First-principles data

Q: What does r²SCAN+rVV10//rev-vdW-DF2 give for the reaction Cu(acac)2(g) + HCOOH(g) → Cu(s) + Hacac(g) + CH3C(CH2)OH(g) + CH2CO(g) + CO2(g) (Hacac: acetylacetone (enol), acac: acetylacetonate) (remark: this method missed its lab check, putting depositions too far uphill)?
A: The E_elec(products) − E_elec(reactants) is 1.03 eV, the reaction Gibbs energy at 200 °C with all gaseous species at partial pressures of 1 bar is -0.66 eV, the reaction Gibbs energy at 300 °C with all gaseous species at partial pressures of 1 bar is -0.97 eV and the reaction Gibbs energy at 400 °C with all gaseous species at partial pressures of 1 bar is -1.29 eV.